Computed values

Within r2SCAN+rVV10//rev-vdW-DF2, adsorbed N2H4 on Me-amd-precovered (2.4 nm⁻²) Ru(10-15) (1.69 nm² cell, Me-amd: N,N'-dimethylacetamidinate) (remark: the same calculation in rev-vdW-DF2 missed its lab check on clean surfaces; the clean surface's cell may differ in width) is found to have an adsorption energy penalty vs. the clean surface (positive = weaker binding) of 0.63 eV.
atomic Si adsorbed on Ni-terminated δ-Ni2Si(100) (axes b < a < c) precovered with 13.4 Si per nm² (surface cell area 1.05 nm²) was studied in rev-vdW-DF2 (remark: this method missed its lab check on clean surfaces; the surface itself rearranges), where its adsorption energy penalty vs. the clean surface (positive = weaker binding) equals 0.48 eV.
SiH3SiH2SiH2 on Co/Si-terminated CoSi(100) with preadsorbed acac (2.6 nm⁻²) (1.56 nm² cell, acac: acetylacetonate) was studied in r2SCAN+rVV10//rev-vdW-DF2 (remark: the same calculation in rev-vdW-DF2 missed its lab check on clean surfaces; an adsorbate has partly split; an adsorbed state may be short-lived; the clean surface was searched harder than the layer; the slab's lower magnetic state isn't used; the clean surface's cell may differ in width), where its adsorption energy penalty vs. the clean surface (positive = weaker binding) equals 2.43 eV.
CH3OH on EtCp-precovered Ir(211) (1.6 EtCp/nm²) (surface cell area 1.82 nm²) was studied in rev-vdW-DF2 (remark: this method missed its lab check on clean surfaces; the clean surface's cell may differ in width), where its adsorption energy penalty vs. the clean surface (positive = weaker binding) equals 0.15 eV.
Ni(iPr-dad)2 adsorbed on Ni/Si-terminated NiSi(111) precovered with 3.9 CH3 per nm² (1.54 nm² cell, iPr-dad: 1,4-diisopropyl-1,4-diazabutadiene) was studied in RPBE//rev-vdW-DF2 (remark: the same calculation in rev-vdW-DF2 missed its lab check on clean surfaces; it binds differently on the clean surface), where its adsorption energy penalty vs. the clean surface (positive = weaker binding) equals -0.34 eV.
Within rev-vdW-DF2, AlCl3 on the Al/Sc-terminated (111) surface of Al3Sc at an initial Br coverage of 7.7 atoms nm⁻² (surface cell area 1.16 nm²) (remark: this method missed its lab check on clean surfaces; it binds differently on the clean surface) is found to have an adsorption energy penalty vs. the clean surface (positive = weaker binding) of 1.18 eV.
Within r2SCAN+rVV10//rev-vdW-DF2, MoH2(EtCp)2 adsorbed on Mo(110) precovered with 1.7 (EtCp) per nm² (1.75 nm² cell) (remark: the same calculation in rev-vdW-DF2 missed its lab check on clean surfaces; an adsorbate's ring lies on the surface, and has nearly left its metal; it may split as it lands) is found to have an adsorption energy penalty vs. the clean surface (positive = weaker binding) of 0.82 eV.
Within r2SCAN+rVV10//rev-vdW-DF2, CoCp(CO)2 adsorbed on Si-terminated CoSi2(111) precovered with 6.1 I per nm² (surface cell area 1.49 nm²) (remark: the same calculation in rev-vdW-DF2 missed its lab check on clean surfaces; the search may have missed a lower arrangement of the layer; it binds differently on the clean surface) is found to have an adsorption energy penalty vs. the clean surface (positive = weaker binding) of 1.04 eV.